DFT results

- ZrPtS3Se, sheet: r²SCAN (remark: doubtful) E_vac − E_CBM 5.31 eV
- Cu2Sb2Sr (P4/nmm): LDA (VWN) average DOS within approximately ±0.2 eV of the Fermi level 0.308 states/eV per atom
- Al2LaLuO6 (P4/mmm), at 5 GPa: PET-OMAD-S (machine-learned potential) mean atomic volume 10.1 Å^3/atom
- HfSi4Ti2W (Pm), +3% biaxial strain in the (010) plane, other dimensions held: r²SCAN (remark: doubtful) strain energy per atom 31.07 meV per atom